DFT results

Ca2Ge (dicalcium germanide) (I4/mmm), potassium incorporated on the calcium sublattice (K_Ca), +1.5% (001) epitaxial strain, dopant fraction 1/16 by DFT (PBE) -> highest spin magnetic moment among all atomic sites 0.039 μ_B
ilmenite-type MnNiO3 (R-3) by PBEsol+U (remark: not the ground state) -> highest spin magnetic moment among all atomic sites 3.153 μ_B; vs experiment: ordered moment = 2.2 μB (for Mn, neutron diffraction)
InGaZnO4 (IGZO) (R3m), mercury incorporated on the gallium sublattice (Hg_Ga), 1 out of 4 by PBE+D3(BJ) -> highest spin magnetic moment among all atomic sites 0.178 μ_B
Ce2BiO2 (I4/mmm), (101) surface, 7.6 Å film by DFT (PBEsol) -> highest spin magnetic moment among all atomic sites 0.603 μ_B